- ordered In0.8Ga0.2As0.8Sb0.2 (space group No. 44), neutral Ga_In (site 1 of 4), 30-site supercell: r²SCAN theoretical gap between filled and empty levels 0.000 eV
- yttrium molybdenum boride YMoB4 (space group No. 55), In_B (site 3 of 4), 1 of 32 replaced: GAM theoretical gap between filled and empty levels 0.000 eV